BaSrPd4Sn4 [P-1, no. 2]; PBEsol; mean separation ⟨d⟩ between strontium and its 18 closest neighbors: 3.641 Å